Q: What does HSE06 ΔSCF on r²SCAN+rVV10 geometries give for a surface N atom (bonded to 2 H and Si, and to Zr of the adsorbate; donating an H bond to N; level with the adsorbate-free surface's top heavy atom) beside intact adsorbed ZrCl4 on NH₂- and NH-covered beta-phase Si₃N₄(0001) (6.0 and 6.0 per nm², respectively) (coverage 0.67 per nm²) (remark: its lab check passed, but had no case like this)?
A: The N 1s binding energy (referenced to the vacuum level of the adsorbate-free surface, calibrated to one measured line) is 402.72 eV and the N 1s core-level shift with respect to the substrate line is 2.28 eV.

Task: estimate the ωB97M-V//ωB97X-D3(BJ) result for gaseous CoCp(OH2)⁻ (rearranged, anion of: aqua(cyclopentadienyl)cobalt).
Answer: ground-state multiplicity 2

Q: What does r²SCAN give for the V_Ge–Hᵢ pair in rutile GeO₂ (charge -3)?
A: The q_Bader(Ge) averaged over 2 atoms 3.0 Å from the defect center is 2.58 e, the q_Bader(O) averaged over 2 atoms 3.0 Å from the defect center is -1.30 e, the q_Bader(Ge) for one atom 3.2 Å from the defect center is 2.56 e, the q_Bader(O) averaged over 2 atoms 3.2 Å from the defect center is -1.30 e, the q_Bader(Ge) for one atom 3.3 Å from the defect center is 2.56 e and the q_Bader(Ge) for one atom 3.7 Å from the defect center is 2.57 e.

Task: estimate the PBEsol on r²SCAN geometries result for Zn on Ta's site in amorphous Ta50Si20N30 (mean over sites) (remark: not checked against measurements; a learned potential made the glass; only 2 sites gave a value; sites were chosen for an easy hop of the host's atom).
Answer: migration energy for exchange with a neighbouring Ta vacancy 0.60 eV and vacancy-assisted diffusion activation energy measured from the Ta self-diffusion value (difference of migration barriers, less the binding to the vacancy) -1.48 eV

Task: estimate the GGA-PBEsol result for rutile TiO2 with 1 Zr for Ti in 8 formula units ((101) film clamped to the lattice of MoO2, space group P1, the ideal rutile cell's axes) (remark: the same calculation in r2SCAN+rVV10 missed its lab check; for one orientation of the dopants; the cell is polar, so this may be a frozen ferroelectric's response; r2SCAN+rVV10 missed a lab check of how strain shifts anatase's soft mode; undoped rutile TiO2 comes out much too soft).
Answer: frequency of the soft mode polarized along a 73 cm⁻¹, soft-mode frequency (E ∥ b) 47 cm⁻¹, soft TO mode frequency for E ∥ c 73 cm⁻¹, soft-mode dielectric strength normalised to the sum over all polar phonons (E ∥ a) 0.31, fraction of the b-axis ionic permittivity due to the soft mode 0.32 and soft-mode fraction of the ionic dielectric constant along c 0.14

Q: What does HSE give for the Cu_Zn–N_O pair in ZnO (charge +2, spin 1, about Cs symmetry, nucleus: O with 1 N at 1.36 Å and 2 Zn at 2.11 Å, 1.36 Å from the atom with the most spin)?
A: The p-projected spin magnetization within the atom's PAW sphere is 0.174 electrons.

Task: estimate the transition-state theory on r²SCAN+rVV10 result for Ir/Ir(111), single adatom at an A-type step with alternating Ir and In edge atoms (remark: this method missed its lab check on barriers; the adatom is metastable, as it's lower once it enters or rearranges the surface; the added element's arrangement is assumed; the prefactor is assumed, and may be tenfold off; only a scale, as the barrier is under 3 kT).
Answer: exchange-mediated step-descent rate per path, 250 °C 2.4e+11 s⁻¹ and exchange-mediated step-descent rate per path, 400 °C 4.1e+11 s⁻¹

Q: What does DD-PBE0 + transition-state theory with r²SCAN prefactors give for interstitial H in amorphous InGaZnO4 (cooled at 3 K/ps) (mean over samples) (remark: a learned potential made the glass; the activation energy is too high, to judge by measurements)?
A: The log₁₀(D / cm² s⁻¹) at 100 °C for E_F = E_CBM, including trapping at q = -1 is -18.1, the log₁₀(D / cm² s⁻¹) at 200 °C for E_F = E_CBM, including trapping at q = -1 is -14.6, the log₁₀(D / cm² s⁻¹) at 300 °C for E_F = E_CBM, including trapping at q = -1 is -12.2 and the log₁₀(D / cm² s⁻¹) at 400 °C for E_F = E_CBM, including trapping at q = -1 is -10.6.

Q: What does LAK + Landauer transport give for P substituting for Ni at the Σ3 (111)[1-10] symmetric tilt grain boundary in CsCl-type NiAl (3.52 solute atoms per nm²) (remark: the same calculation in r2SCAN missed its lab check on pure metals' clean boundaries; may not be converged)?
A: The increase in resistance-area product over the clean boundary is 0.494 fΩ m², the specific resistance is 1.21 fΩ m², the mean electron reflectivity is 56.7 % and the Landauer conductance per unit area is 0.4677 ×10¹⁵ S/m².

Q: What does RPBE//r²SCAN+rVV10 give for an inhibitor layer of thiophene (bound by thiophene → C4H3S* + ½ H2) on TiN(100) (clean surface) (1.78 nm² cell) (remark: r2SCAN+rVV10 missed its lab check on layers' densities and losses; its electronic state is in doubt; this layer may not form)?
A: The incremental reaction energy per molecule from 0 to 0.6 molecules per nm² is 0.53 eV, the incremental reaction energy per molecule from 0.6 to 1.1 molecules per nm² is 0.63 eV, the incremental reaction energy per molecule from 1.1 to 1.7 molecules per nm² is 0.50 eV, the incremental reaction energy per molecule from 1.7 to 2.2 molecules per nm² is 0.81 eV, the incremental reaction energy per molecule from 2.2 to 2.8 molecules per nm² is 0.69 eV and the incremental reaction energy per molecule from 2.8 to 3.4 molecules per nm² is 1.18 eV.

Q: What does HISS give for interstitial O in amorphous In-Ga-Zn oxide (In:Ga:Zn = 1:3:2) (at a site where it rests at charge 0 as a peroxide ion, with O bonded to Zn at 1.98 Å, Zn at 2.07 Å, and O bonded to Ga at 1.85 Å, Ga at 2.13 Å) (remark: a learned potential made the glass; not checked against measurements, and a related check on crystals missed; a single hole may be bound too weakly; one site in one model; includes a lasting rearrangement of the glass)?
A: The E_c − ε(-1/0) is 1.19 eV, the E_c − ε(-2/-1) is 1.96 eV, the ε(-1/0) − E_v is 2.68 eV and the ε(-2/-1) − E_v is 1.91 eV.

Q: What does HSE06 (partly with r²SCAN force constants) + T-matrix and Boltzmann transport give for the N_O defect in beta-Ga₂O₃ (threefold (two tetrahedral Ga neighbors) O site, charge -1, no free-carrier scattering, 1e20 defects/cm³, averaged over directions) (remark: the same calculation in r2SCAN missed its lab check on dopants that give free carriers)?
A: The phonon thermal conductivity at 300 K with the defect's mass mismatch but unchanged force constants is 16.2 W/m-K.

Q: What does ωB97M-V//ωB97X-D3(BJ) give for dissociative ionization of gaseous MnI(CO)₅ by electron impact to give MnI(CO)₄ + CO⁺ + 2 e⁻ (remark: not checked against measurements)?
A: The thermodynamic threshold energy at 0 K is 15.43 eV.

Task: estimate the HSE06 (relaxed in HSE06) result for fluorine incorporated in place of oxygen in an amorphous oxide of In, Ga and Zn in the atomic ratio 1:3:6 (at an O site originally bonded to Zn at 1.97 Å, Zn at 1.97 Å, Zn at 1.98 Å, Zn at 2.07 Å) (remark: a learned potential made the glass; not checked against measurements; one site in one model).
Answer: incorporation energy of ½F₂ into the O vacancy (initial charge 0, final charge +1, Fermi energy at the CBM, negative if exothermic) -4.23 eV and incorporation energy of ½F₂ into the O vacancy (initial charge +2, final charge +1, Fermi energy at the CBM, negative if exothermic) -4.85 eV

Task: estimate the ωB97X-D3(BJ) result for an intermediate in the gas-phase exchange of ligands between AlCl₃ and BH₃ to give AlHCl₂ and BH₂Cl (singlet, with both the old and the new bonds).
Answer: d(Al–Cl) for the bond broken by the reaction 2.18 angstrom, Mayer bond order (MBO) of the Al–Cl bond cleaved during the reaction 0.81, d(B–H) for the bond broken by the reaction 1.28 angstrom, Mayer bond order (MBO) of the B–H bond cleaved during the reaction 0.55, Al-H internuclear distance for the bond formed in going from reactants to products 1.73 angstrom and Mayer bond order of the Al–H bond formed in the reaction 0.41

Task: estimate the DD-RSH-CAM result for the C_In defect in InP (remark: a charge may not be stable; this method missed its lab check).
Answer: minimum stable charge state -1 e